orthorhombic Si7C3 (Imm2), at 16 GPa / GGA-PBEsol / density: 3.303 g/cm³ / mean distance to the nearest neighbour: 1.939 Å / shortest distance from C to its first shell of neighbours: 1.566 Å / longest distance from C to its first shell of neighbours: 1.865 Å / change in volume: -17.67 %
hexagonal Hf2SrPbO6 (P-6m2) / r²SCAN / density: 8.082 g/cm³ / mean distance to the nearest neighbour: 2.227 Å / lattice constant a: 5.687 Å / lattice constant c: 5.485 Å / mean distance from the Hf site to its 6 nearest neighbours: 2.074 Å
tetragonal PtMnSb (P4_2/mmc) / GGA-PBEsol / density: 10.38 g/cm³ / mean distance to the nearest neighbour: 2.687 Å; vs experiment: PtMnSb (C1b, F-43m): density = 10.38 g/cm³ (slowly cooled from 850 C, ordered)
ScNbO4 (Cmmm) / GGA-PBE / density: 4.635 g/cm³ / mean distance to the nearest neighbour: 2.004 Å / lattice constant a: 6.693 Å / lattice constant b: 6.906 Å / lattice constant c: 3.129 Å / mean distance from the Sc site to its 6 nearest neighbours: 2.115 Å